Q: What does WC give for the (010) surface of double perovskite Ca2CrO6Sb (8.3-Å-thick slab)?
A: The net moment is 0.17 μB/atom.

Task: estimate the HSE06 result for the (100) surface of orthorhombic BaMnN3 (Cmcm, No. 63) (6.2-Å-thick slab) (remark: doubtful: the cells may differ in a second way, such as a distortion that only some of them made, so their differences needn't come from the stated change).
Answer: net moment 0.23 μB/atom